Crystal & Case & Method & Remark & Mean initial-state ΔE$_B$(O 1s) relative to the same atoms with no defect [eV] \\
\hline
In-Ga-Zn oxide (amorphous, 2:1:2 metal atomic ratio) & 12 non-hydroxyl O atoms (those within 4 Å of the defect) at interstitial H (charge +1; as a hydroxyl; nearest metals Ga at 2.4 Å, Zn at 2.4 Å, Ga at 2.9 Å, Zn at 3.0 Å and In at 3.3 Å) & DFT-r2SCAN & not checked against measurements; a learned potential made the glass; without the cell's charged background, about 0.2 eV higher per unit of positive charge & 0.07 \\
amorphous gallium-zinc oxide (1:5 Ga:Zn) & 11 O atoms (those within 4 Å of the defect) at interstitial H (charge -1; as H on metal; nearest metals Zn at 1.6 Å, Zn at 1.7 Å, Zn at 3.1 Å, Zn at 3.5 Å and Ga at 3.5 Å) & DFT-r2SCAN & not checked against measurements; a learned potential made the glass; usually not the lowest form at this charge; includes a lasting rearrangement of the glass; without the cell's charged background, about 0.2 eV higher per unit of positive charge & -0.06 \\
amorphous indium-gallium oxide (1:1 In:Ga) & 14 O atoms (those within 4 Å of the defect) at an O vacancy holding one H (charge -1; as H on metal; the missing O was bonded to 3 In and 1 Ga; nearest metals Ga at 1.9 Å, In at 2.4 Å, In at 2.6 Å, In at 2.7 Å and In at 3.1 Å) & DFT-r2SCAN & not checked against measurements; a learned potential made the glass; it may ionize in a larger cell; metals trap two of the electrons, and in HSE06 such forms are almost never as stable as charge +1; includes a lasting rearrangement of the glass; without the cell's charged background, about 0.2 eV higher per unit of positive charge & 0.21 \\
amorphous In-Zn oxide (In:Zn = 1:1) & 22 non-hydroxyl O atoms (those within 4 Å of the defect) at an O vacancy holding two H (charge +2; as one H on metal and a hydroxyl; the missing O was bonded to 3 In and 1 Zn; nearest metals Zn at 1.8 Å, In at 2.2 Å, In at 2.3 Å, In at 2.8 Å and In at 3.0 Å) & DFT-r2SCAN & not checked against measurements; a learned potential made the glass; without the cell's charged background, about 0.2 eV higher per unit of positive charge & 0.13 \\